Calculated properties

compound & symmetry & system & method & remark & result \\
\hline
beta-Si3N4 & - & O_N defect, 2c site, 3-fold coordinated by silicon, average site–Si distance 1.73 Å & G₀W₀@r2SCAN + r2SCAN relaxation energies & the host's gap may be too narrow; not converged with the cell's size; not checked against measurements & E(+/-) - E_VBM 4.37 eV \\
cubic RuAl & Pm-3m, cubic & free-standing wire, 0.57 nm across and running along [111],, 10 atoms per unit cell, composition Al5Ru5 & RPBE on rescaled r2SCAN geometries & - & maximum magnetic moment per atomic site 0.77 Bohr magnetons; min. on-site moment μ_min (negative if antiparallel to μ_max) -0.02 Bohr magnetons; signed sum of atomic magnetic moments in the 10-atom cell 1.62 Bohr magnetons \\
H-transfer step from adsorbed CH3NC(CH3)NCH2 to the Co(0001) surface, CH3NC(CH3)NCH2* → CH3NC(CH3)NCH* + H* & - & - & RPBE//rev-vdW-DF2 & - & E_a from the adsorbed reactant 0.43 eV; TS energy vs. gas-phase reactant -0.45 eV \\
amorphous SiO2 with 4.1 OH/nm² & - & reaction O-H* + Ru(EtCp)(dmpd) → O-Ru(EtCp)* + Hdmpd (Ru(EtCp)(dmpd) = (2,4-dimethylpentadienyl)(ethylcyclopentadienyl)ruthenium) at a full inhibitor layer of acetic acid (bound by AcOH + OH* → C2H3O2* + H2O; 3.4 per nm²), 1.45 nm² surface unit cell & HSE06-D3(BJ)//r2SCAN+rVV10 & not checked against measurements; from a constrained structure, not a true saddle; one patch of a glass that a learned potential made; the slab has a lower form & apparent activation energy relative to the separated reactants 1.18 eV; shift of the transition-state energy by the inhibitor, inhibited less uninhibited surface, each at its best site 1.74 eV \\
amorphous form of InGaZnO4 & - & Zn atom (bonded to 4 O; to 5 O without the defect; 2.85 Å from the defect) at interstitial H (charge -1; as a hydroxyl; nearest metals In at 2.4 Å, Zn at 2.5 Å, Ga at 2.6 Å, Zn at 2.9 Å and In at 3.0 Å) & r2SCAN meta-GGA & not checked against measurements; a learned potential made the glass; the structure isn't a minimum in HSE06; it may ionize in a larger cell; metals trap two of the electrons, and in HSE06 such forms are almost never as stable as charge +1; without the cell's charged background, about 0.2 eV higher per unit of positive charge; with the core hole its sign may differ & initial-state Zn 1s binding energy relative to the average for zinc in the defect-free film 0.06 eV; Zn 1s binding energy shift in the initial-state approximation, relative to the same atom without the defect 0.37 eV \\
Si(100)-(2×1), with one F on each dimer atom & - & etch step (*Si)SiF3 + HF(g) → *SiH + SiF4(g) (HF breaking the last Si-Si back bond; once the site has reacted with 2 F2; Ge in place of one of the site's Si neighbours), 1.18 nm² cell & transition-state theory on HSE06-D3(BJ)//r2SCAN+rVV10 & r2SCAN+rVV10 missed its lab check on barriers & base-10 logarithm of the forward rate per unoccupied site in s⁻¹, from the gas at 1 Torr, 25 °C -19.2; base-10 logarithm of the forward rate per unoccupied site in s⁻¹, from the gas at 1 Torr, 250 °C -10.1; base-10 logarithm of the forward rate per unoccupied site in s⁻¹, from the gas at 1 Torr, 600 °C -5.1; log10 k_ads→TS (s⁻¹) at 25 °C, adsorbed state as reactant -12.5; log10 k_ads→TS (s⁻¹) at 250 °C, adsorbed state as reactant -2.4 \\
rutile-structured TiO2 with 2 dysprosium substituted for titanium and 1 missing oxygen atom per 16 formula units & - & most stable configuration found, fully relaxed cell, P1 symmetry, parent rutile axes a ≤ b, monodomain response at 0 K and fixed strain & DFT (PBEsol) & the same calculation in r2SCAN+rVV10 missed its lab check; the rutile cell is partly reconstructed; the rutile cell can't hold a distortion that may lower it; the field probably drives it into or near another form; the cell is polar, so this may be a frozen ferroelectric's response; undoped rutile TiO2 comes out much too soft & effective k value along c over ±1 MV/cm 207; electric polarisation induced by a 1 MV/cm field in the less polarisable sense of the c axis 9.93 μC cm⁻²; volumetric energy density stored at a c-axis bias of 1 MV/cm of the stiffer polarity 4.78 J/cm³; induced polarization P_ind at E = 1 MV/cm (along c, softer polarity) 26.48 μC cm⁻²; ESD at 1 MV/cm (along c, softer polarity) 13.27 J/cm³ \\
a-In–Ga–Zn–O with cation ratio In:Ga:Zn = 1:1:4 & - & Zn atom (bonded to 5 O at 2.02 to 2.23 Å), defect-free, melt-quenched sample 2 & HSE06 on r2SCAN geometries & such values missed their lab check; a learned potential made the glass & C_Q(⁶⁷Zn) 9.6 MHz \\